DFT results

layered hexagonal (held flat) ZnO with Mg on 33.3% of the cation sites, clamped to the wurtzite phase's (0001) plane at -1% biaxial strain, one quasi-random Zn32Mg16O48 cell
functional: LDA
remark: the same calculation in HSE06 missed its lab check
calculated E_gap (counting any defect levels): 2.00 eV

antipolar orthorhombic (Pbca) HfO2 with Ce on 6.25% of the cation sites, clamped to the polar phase's (111) plane at 0% biaxial strain, in its own lowest orientation, one quasi-random Hf30Ce2O64 cell
functional: LDA
remark: not checked against measurements
calculated E_gap (counting any defect levels): 2.30 eV

NaCl-type MgO with 1 Be substituted for Mg per 16 formula units, (001) film at -2% biaxial strain, space group Cm
functional: HSE06 on r2SCAN+rVV10 geometries
remark: not checked against measurements
calculated E_gap: 6.79 eV

tetragonal Hf0.5Zr0.5O2 in P42/nmc with Gd at 6.25% and Ce at 3.12% of the cation sites and O vacancies at 1.56% of the O sites for charge neutrality, stress-free, one quasi-random Zr15Hf14Gd2CeO63 cell
functional: HSE06 on r2SCAN+rVV10 geometries
remark: not checked against measurements; 4f levels left out
calculated E_gap (counting any defect levels): 3.95 eV